DFT results

Compound, Space group, Theory, Result
Ac₂LiNpS₅, Cmc2₁, r²SCAN, 6d-projected electron count per Ac site in the occupied bands 1.7; 5f-projected electron count per Ac site in the occupied bands 0.4; DOS-weighted average of E − E_VBM over occupied Ac 5f states -2.94 eV; 6d-projected electron count per Np site in the occupied bands 1.9; 5f-projected electron count per Np site in the occupied bands 4.2; DOS-weighted average of E − E_VBM over occupied Np 5f states -0.38 eV
La4N2Te3, Pnma, r2SCAN+rVV10, 5s-projected electron count per Te site in the occupied bands 1.7; DOS-weighted average of E − E_VBM over occupied Te 5s states -10.58 eV; 5p-projected electron count per Te site in the occupied bands 4.6; DOS-weighted average of E − E_VBM over occupied Te 5p states -2.22 eV
C₁₂H₄Br₄O₂, P2₁/c, r2SCAN+rVV10, 2p-projected electron count per C site in the occupied bands 2.5; DOS-weighted average of E − E_VBM over occupied C 2p states -5.20 eV; 1s-projected electron count per H site in the occupied bands 0.7; DOS-weighted average of E − E_VBM over occupied H 1s states -6.14 eV; 2p-projected electron count per O site in the occupied bands 4.6; DOS-weighted average of E − E_VBM over occupied O 2p states -3.44 eV
N₄Na₂PaTa, P2/m, r²SCAN, 2p-projected electron count per N site in the occupied bands 4.1; DOS-weighted average of E − E_VBM over occupied N 2p states -2.75 eV